Task: estimate the rev-vdW-DF2 result for adsorbed Si2Cl6 on the Si-terminated (110) surface of Mo3Si at a preadsorbed Si coverage of 8.9 atoms nm⁻² (surface cell area 1.35 nm²).
Answer: Cl-Si bond length within the adsorbate 2.05 Å and Si-Si bond length within the adsorbate 2.37 Å